single Na adatom on a WSe2 monolayer by transition-state theory on HSE06//r2SCAN+rVV10 with r2SCAN+rVV10's prefactor (remark: the same calculation in r2SCAN+rVV10 missed its lab check on barriers; only a scale, as the barrier is under 3 kT) => per-path rate constant for hopping in the lowest-barrier direction at 25 °C 2.4e+11 s⁻¹, per-path rate constant for hopping in the lowest-barrier direction at 100 °C 3.9e+11 s⁻¹, per-path rate constant for hopping in the lowest-barrier direction at 250 °C 6.7e+11 s⁻¹, per-path rate constant for hopping in the lowest-barrier direction at 400 °C 9.1e+11 s⁻¹
lone Pt atom adsorbed on Ag(111) with both in-plane lattice constants expanded by 3% by transition-state theory on r2SCAN+rVV10 (remark: not checked against measurements; only a scale, as the barrier is under 3 kT) => per-path rate constant for hopping in the lowest-barrier direction at 25 °C 1.9e+11 s⁻¹, per-path rate constant for hopping in the lowest-barrier direction at 100 °C 3.1e+11 s⁻¹, per-path rate constant for hopping in the lowest-barrier direction at 250 °C 5.3e+11 s⁻¹, per-path rate constant for hopping in the lowest-barrier direction at 400 °C 7.1e+11 s⁻¹
a single Fe adatom on 4H-SiC(0001), with one H on each top Si atom by transition-state theory on HSE06//r2SCAN+rVV10 with r2SCAN+rVV10's prefactor (remark: the same calculation in r2SCAN+rVV10 missed its lab check on barriers) => per-path rate constant for hopping in the lowest-barrier direction at 25 °C 150 s⁻¹, per-path rate constant for hopping in the lowest-barrier direction at 100 °C 22000 s⁻¹, per-path rate constant for hopping in the lowest-barrier direction at 250 °C 6.2e+06 s⁻¹, per-path rate constant for hopping in the lowest-barrier direction at 400 °C 1.4e+08 s⁻¹
a single Ag adatom on graphene under 3% of biaxial tension by transition-state theory on PBEsol (remark: the same calculation in r2SCAN+rVV10 missed its lab check on barriers; the prefactor is assumed, and may be tenfold off; only a scale, as the barrier is under 3 kT) => per-path rate constant for hopping in the lowest-barrier direction at 25 °C 3.6e+12 s⁻¹, per-path rate constant for hopping in the lowest-barrier direction at 100 °C 5e+12 s⁻¹, per-path rate constant for hopping in the lowest-barrier direction at 250 °C 8e+12 s⁻¹, per-path rate constant for hopping in the lowest-barrier direction at 400 °C 1.1e+13 s⁻¹
a single Mn adatom on Al(100) by transition-state theory on r2SCAN+rVV10 (remark: this method missed its lab check on barriers) => per-path rate constant for hopping in the lowest-barrier direction at 25 °C 0.68 s⁻¹, per-path rate constant for hopping in the lowest-barrier direction at 100 °C 270 s⁻¹, per-path rate constant for hopping in the lowest-barrier direction at 250 °C 250000 s⁻¹, per-path rate constant for hopping in the lowest-barrier direction at 400 °C 1.1e+07 s⁻¹
single Zn atom adsorbed on Nb(110) by transition-state theory on RPBE with r2SCAN+rVV10's prefactor (remark: the same calculation in r2SCAN+rVV10 missed its lab check on barriers) => per-path rate constant for hopping in the lowest-barrier direction at 25 °C 2.2e+10 s⁻¹, per-path rate constant for hopping in the lowest-barrier direction at 100 °C 5e+10 s⁻¹
isolated W adatom on strained Rh(111) (in-plane εxx = εyy = −1.5%) by transition-state theory on r2SCAN+rVV10 with PBEsol's prefactor (remark: not checked against measurements; the slab's magnetism may be an artefact) => per-path rate constant for hopping in the lowest-barrier direction at 25 °C 130000 s⁻¹, per-path rate constant for hopping in the lowest-barrier direction at 100 °C 3.9e+06 s⁻¹, per-path rate constant for hopping in the lowest-barrier direction at 250 °C 1.9e+08 s⁻¹, per-path rate constant for hopping in the lowest-barrier direction at 400 °C 1.6e+09 s⁻¹
a single Al adatom on V(110) by transition-state theory on r2SCAN+rVV10 with PBEsol's prefactor (remark: this method missed its lab check on barriers; the slab's magnetism may be an artefact) => per-path rate constant for hopping in the lowest-barrier direction at 25 °C 3.9e+10 s⁻¹, per-path rate constant for hopping in the lowest-barrier direction at 100 °C 9.2e+10 s⁻¹